Calculations on PuLaKCl6 in P-31c with r²SCAN+rVV10 yield a site moments (La) of 0.09 μB and a site moments (Pu) of 5.34 μB. With r²SCAN+rVV10, we obtain for IrPtS4 in C2/m a volume of 17.4 Å³/atom. Calculations on BiIn2Mg2 in P-1 with r²SCAN+rVV10 yield an absorption of a small sphere in water (400 to 700 nm) of 7.1 μm²/μm³ and an absorption of a small sphere in water (700 to 1350 nm) of 2.3 μm²/μm³. With HSE, we obtain for MnCuBr3 in P21/m a sizes of the largest moments within atomic spheres (Mn) of 4.55 μB. With r²SCAN, we obtain for TaInSr2O6 in C2/m a field gradient Vzz (Sr) of -4.38 ×10²¹ V/m², a field gradient's asymmetry (Sr) of 0.50, a quadrupole coupling size (Sr) of 32.3 MHz, a highest NQR line (Sr) of 5.28 MHz, a field gradient Vzz (In) of -1.27 ×10²¹ V/m² and a field gradient's asymmetry (In) of 0.49. With r²SCAN, we obtain for ZnCo2Fe8 in C2/m a formation energy of -0.06 eV/atom. With r²SCAN+U, we obtain for VHfBa2O6 in I4/mmm a bulk over shear modulus of 1.59, a longitudinal sound speed of 6.49 km/s, a transverse sound speed of 3.79 km/s, a mean sound speed of 4.20 km/s, a Debye temperature of 527 K and a minimum lattice thermal conductivity of 1.4 W/(m K). With r²SCAN, we obtain for Fe3Mn in P-6m2 a field gradient Vzz (Mn) of -0.17 ×10²¹ V/m², a field gradient's asymmetry (Mn) of 0.00, a quadrupole coupling size (Mn) of 1.35 MHz and a highest NQR line (Mn) of 0.405 MHz. With r²SCAN, we obtain for Ga6Ag in P4/mmm an elastic constant (C11) of 104 GPa, an elastic constant (C12) of 42.8 GPa, an elastic constant (C13) of 47.9 GPa, an elastic constant (C33) of 97.8 GPa, an elastic constant (C44) of 8.5 GPa and an elastic constant (C66) of 12.6 GPa. With r²SCAN, we obtain for Zn10MgSc in Pmmm a plasma frequency of 4.94 eV, a rms Fermi velocity of 7.14 ×10⁵ m/s, a resistivity times mean free path of 15.5 ×10⁻¹⁶ Ω m², a lowest plasma frequency of 4.29 eV, a highest plasma frequency of 5.89 eV and a resistivity times mean free path along best axis of 11.9 ×10⁻¹⁶ Ω m². With r²SCAN+U, we obtain for CaVAs2O7 in P21/c an electrons per atom (filled shells, O 2p) of 5.0 and a band centre from the valence band top (filled shells, O 2p) of -3.85 eV. With HSE, we obtain for SnLiCsAs2 in C2/m a calculated band gap of 0.72 eV. Calculations on ZnPtLaGe2 in I-4m2 with r²SCAN yield an absorption of a small sphere in water (400 to 700 nm) of 14 μm²/μm³ and an absorption of a small sphere in water (700 to 1350 nm) of 5.1 μm²/μm³. Calculations on Rh2HfEu in P4/mmm with r²SCAN yield a states at the Fermi level of 0.56 per eV per atom. With r²SCAN, we obtain for Rh5MgY2B2 in P4/mbm a volume of 14.5 Å³/atom. With r²SCAN, we obtain for ScCu4Zn2 in I4/mmm an electrons per atom (filled shells, Sc 3d) of 2.0, a band centre from the Fermi level (filled shells, Sc 3d) of -2.11 eV, an electrons per atom (filled shells, Cu 3d) of 9.8, a band centre from the Fermi level (filled shells, Cu 3d) of -3.26 eV, an electrons per atom (filled shells, Zn 3d) of 10 and a band centre from the Fermi level (filled shells, Zn 3d) of -7.61 eV. Calculations on EuZrB2O6 in R-3 with r²SCAN yield a field gradient Vzz (Eu) of -4.12 ×10²¹ V/m², a field gradient's asymmetry (Eu) of 0.00, a quadrupole coupling size (Eu) of 89.9 MHz, a highest NQR line (Eu) of 27.0 MHz, a field gradient Vzz (Zr) of -1.95 ×10²¹ V/m² and a field gradient's asymmetry (Zr) of 0.00. Calculations on PbZnSiO4 in Pna21 with r²SCAN shifted to the HSE06 gap yield an onset of direct absorption at 1 per μm of 4.75 eV, a calculated onset above band gap of 0.48 eV, an onset of direct absorption at 10 per μm of 5.32 eV, a direct absorption at 589 nm of 0.00 per μm and an efficiency of an ideal solar cell 0.5 μm thick by direct absorption of 0.0 %. Calculations on Zn4MoTi in F-43m with r²SCAN yield a nearest neighbours (Zn–Zn) of 2.45 Å, a nearest neighbours (Mo–Zn) of 2.88 Å and a nearest neighbours (Ti–Zn) of 2.89 Å. Calculations on α-AlLuB4 with r²SCAN yield a mean Bader basin volume (Lu) of 12.3 Å³, a mean Bader basin volume (Al) of 4.5 Å³ and a mean Bader basin volume (B) of 10.4 Å³. With r²SCAN, we obtain for MnEuTlS3 in P21/m a states at the Fermi level of 0.54 per eV per atom. Calculations on Au8VMg2 in C2/m with r²SCAN yield a states at the Fermi level of 0.35 per eV per atom. With r²SCAN+rVV10 shifted to the HSE06 gap, we obtain for Cs3CaGe2Br9 in P-3m1 a refractive index at long wavelengths of 2.08, an electronic permittivity of 4.35, a refractive index at 589 nm of 2.23, a birefringence at long wavelengths of 0.010, a birefringence at 589 nm of 0.017 and a Abbe number of 8.0. With r²SCAN, we obtain for PdSrBaF6 in Aea2 a distance to the next valence band of 0.00 eV.